Calculated properties

At the r2SCAN+rVV10 level, cubic lanthanum monoselenide (100) grown on tetragonal boron phosphate (100) shows a smallest cross-interface atomic separation of 2.36 Å and a dipole potential step across the interface of -2.55 eV.
At the r2SCAN+rVV10 level, cubic vanadium dihydride (110) grown on 2H-AgAlO2(10-10) shows a smallest cross-interface atomic separation of 1.91 Å and a dipole potential step across the interface of -0.798 eV.
At the r2SCAN+rVV10 level, fluorite-type PtIn2(111) grown on hexagonal boron nitride (0001) shows a smallest cross-interface atomic separation of 3.30 Å and a dipole potential step across the interface of 0.723 eV.
At the r2SCAN+rVV10 level, trigonal dititanium oxide (0001) grown on trigonal AgScSe2(0001) shows a smallest cross-interface atomic separation of 2.56 Å and a dipole potential step across the interface of 1.71 eV.
According to r2SCAN+rVV10, hexagonal dysprosium(10-10) grown on orthorhombic germanium selenide (001), lattice match 2 has a smallest cross-interface atomic separation of 2.71 Å and a dipole potential step across the interface of -0.653 eV.
At the r2SCAN+rVV10 level, Fd-3m NdMg2(110) on R-3 BaSnF6(01-12) shows a smallest cross-interface atomic separation of 1.92 Å and a dipole potential step across the interface of 0.00173 eV.
According to r2SCAN+rVV10, Imma SiB3(010) on Pn-3m Cu2O(110) has a smallest cross-interface atomic separation of 1.68 Å.
At the r2SCAN+rVV10 level, bcc chromium(110) grown on hexagonal molybdenum diselenide (0001) shows a smallest cross-interface atomic separation of 2.44 Å and a dipole potential step across the interface of 0.321 eV.
At the r2SCAN+rVV10 level, Fm-3m Ag(110) on I-43m Li3NbO4(100), fit 3 shows a smallest cross-interface atomic separation of 2.53 Å and a dipole potential step across the interface of 0.950 eV.
At the r2SCAN+rVV10 level, cubic iridium(111) grown on cubic scandium nitride (100) shows a smallest cross-interface atomic separation of 2.19 Å and a dipole potential step across the interface of 2.24 eV.
At the r2SCAN+rVV10 level, hexagonal zirconium(10-10) grown on indium monoselenide (0001) [P6_3/mmc] shows a smallest cross-interface atomic separation of 2.61 Å and a dipole potential step across the interface of -1.61 eV.
At the r2SCAN+rVV10 level, tetragonal tungsten disilicide (101) grown on pyrochlore lanthanum zirconate (110) shows a smallest cross-interface atomic separation of 1.72 Å and a dipole potential step across the interface of 2.34 eV.
According to r2SCAN+rVV10, Fd-3m YPt2(110) on P-3m1 Er2O2Se(01-11) has a smallest cross-interface atomic separation of 2.17 Å and a dipole potential step across the interface of 0.899 eV.
According to r2SCAN+rVV10, tetragonal pentatantalum trisilicide (110) grown on hexagonal indium(III) selenide (10-10) has a smallest cross-interface atomic separation of 2.54 Å and a dipole potential step across the interface of -1.02 eV.
According to r2SCAN+rVV10, monoclinic zirconium triselenide (101) grown on cubic indium phosphide (100) has a smallest cross-interface atomic separation of 2.26 Å and a dipole potential step across the interface of 0.447 eV.
According to r2SCAN+rVV10, fcc aluminum(100) grown on tetragonal zinc gallium telluride (100) has a smallest cross-interface atomic separation of 2.55 Å and a dipole potential step across the interface of -0.562 eV.